Crystal & Symmetry & System & Method & Density of states within about 0.4 eV of the Fermi level [states/eV per atom] \\
\hline
Sc$_3$Zn$_2$Ga & P-3m1 & titanium atom occupying a scandium lattice site (Ti$_{\mathrm{Sc}}$) (8-fold site), 1 out of 18 & DFT-LDA & 0.746 \\
Ca$_2$IrRhZn$_4$ & Amm2 & - & r2SCAN+SOC & 0.428 \\
Au13Cu3 & Amm2 & - & DFT (PBEsol) & 0.300 \\
Sn$_3$Ge$_4$C & P3m1 & - & DFT (PBEsol) & 0.165 \\